| compound | space group | theory | remark | result |
|---|---|---|---|---|
| hcp Os | - | LAK | doubtful | DOS near EF (about ±0.4 eV) 0.531 states/eV per atom |
| VCrRu2 | P4/mmm | DFT-PBEsol | - | DOS near EF (about ±0.4 eV) 1.229 states/eV per atom; spin polarization near the Fermi level 44.44 %; highest Gamma-point phonon wavenumber of the calculated cell 270.2 cm-1; largest local magnetic moment (spin contribution) 2.080 Bohr magnetons |
| SrCaIr4Ge4 | Cmmm | MS-PBEl | - | DOS near EF (about ±0.4 eV) 0.280 states/eV per atom; formation energy referenced to the I4/mmm phases of SrIr₂Ge₂ and CaIr₂Ge₂ 4.080 meV/atom |
| Hf₂SnBi₃ | #115 | r²SCAN+SOC | - | DOS near EF (about ±0.4 eV) 0.401 states/eV per atom |